DFT results

Within OFR2, In2MgSe2Te2 (C2) is found to have a computed electronic band gap of 1.30 eV.